DFT results

Formula & Space group & Case & Functional & Remark & Result \\
\hline
Ru5Co (10-10) surface & R32 & 8.0 Å thin film & PET-OMat-S (machine-learned potential) & - & surface energy per unit area 3.09 J/m2 \\
L10 AuCu & P4/mmm & Co_Au, 1 in every 16 substituted & GGA-PBEsol & - & energy of substitution 0.98 eV \\
Hf2CoNiSi2Ge2 & Pm & - & r²SCAN & - & average volume per atom 14.7 Å³/atom \\
anti-ReO3 tricopper nitride & - & Cr_Cu, 8.33% Cr doping & HLE17 & doubtful: differences from other cells or methods may come from unequal k-meshes, smearings or other settings & largest single-site spin moment (m_max) 4.216 Bohr magnetons \\
hexagonal pentaniobium trisilicide & - & Hf_Nb (8-fold site), 5% Hf doping & r2SCAN+SOC & - & electronic density of states near the Fermi level (within about 0.4 eV) 0.677 states/eV per atom \\
InSbO3 & R-3 & ultrathin sheet, 3-layer slab & r²SCAN & - & ionization potential 5.74 eV \\
LaCu6In6 & C2/m & Pb_In (site 2 of 3), 1 in every 12 substituted & HSE & - & energy of substitution 0.63 eV \\
Zr3IrRhNiAl3 & P3 & neutral Al_Zr, 27-atom supercell & r²SCAN & - & mean outward NN displacement Δr around the defect -0.065 Å; largest host-atom relaxation distance 0.189 Å \\
Mo4S2TeSe5 & Pm & - & DD-r2SCANH & - & computed bandgap 1.19 eV \\
Ba2Sn2S3O3 & Fmmm & - & SCAN & doubtful: it includes the strain energy of another functional's geometry & BaSnO3–BaSnS3 mixing energy (Pm-3m endmembers as reference) 157.5 meV/atom \\
Ca2Ni2Ge (100) surface & C2/c & 8.9 Å thin film & MVS & doubtful & electronic density of states near the Fermi level (within about 0.2 eV) 0.529 states/eV per atom \\
Ba3RaF8 & Pm-3m & - & r2SCAN+D3(BJ) & - & mean electronic dielectric constant ε_∞ 2.286; long-wavelength refractive index n_∞ averaged over polarisation directions 1.512; birefringence (n_e − n_o) 0.000 \\